formula	symmetry	functional	net magnetic moment μ [μB per atom]
LiHf4N5	I4/m	r²SCAN	0.0